Simulation summary

compound; symmetry; system; functional; mean atomic volume [Å³ per atom]
In3Ga5Se5S3; P3m1; at 2 GPa; HSE06+D3(BJ); 23.0
Zn₃MgLi₄As₄; #215; -; PET-MAD-S 1.6 (machine-learned potential); 17.7